Simulation summary

r2SCAN ΔSCF on r2SCAN+rVV10 geometries gives a surface Ti atom (bonded to 5 O, and to Cl of the adsorbate; 0.8 Å below the adsorbate-free surface's top heavy atom; one of 3 alike) beside intact adsorbed ZrCl4 on bare anatase TiO2(101) (coverage 0.86 per nm²) (remark: its lab check passed, but had no case like this; its calibration, in a metal, may not carry over; less sure, as electrons probably drifted into a level that the hole pulls down; less sure for a transition metal in a compound) a Ti 2p3/2 core-level binding energy (CLBE, from the surface's pre-adsorption vacuum level, aligned to one measured peak) of 463.39 eV. PBEsol ΔSCF on r2SCAN+rVV10 geometries gives a surface Ti atom (bonded to 5 N, and to N of the adsorbate; level with the adsorbate-free surface's top heavy atom; one of 3 alike) beside the adsorbed product of the step W(NtBu)2(NMe2)2 → W(NtBu)2(NMe2)* + NMe2* on clean (100) surface of TiN (coverage 0.86 per nm²) (remark: its lab check passed, but had no case like this; its calibration, in a metal, may not carry over; the product may have lower forms) a Ti 2p3/2 binding energy (referenced to the Fermi level, calibrated to one measured line) of 454.93 eV. r2SCAN ΔSCF on r2SCAN+rVV10 geometries gives a surface Ti atom (bonded to H and 9 Ti; level with the adsorbate-free surface's top heavy atom; one of 2 alike) beside the adsorbed product of the step H2O → OH* + H* (H2O dissociates at a bond to H) on pristine titanium (0001) substrate (coverage 0.84 per nm²) (remark: its lab check passed, but had no case like this; the product may have lower forms) a Ti 2p3/2 binding energy (referenced to the Fermi level, calibrated to one measured line) of 453.73 eV, a Ti 2p3/2 relative binding energy (substrate line set to zero) of 0.00 eV, an initial-state Ti 2p3/2 chemical shift referenced to the substrate signal of 0.15 eV and a final-state relaxation term in BE(Ti 2p3/2) − BE(substrate Ti 2p3/2) of -0.15 eV.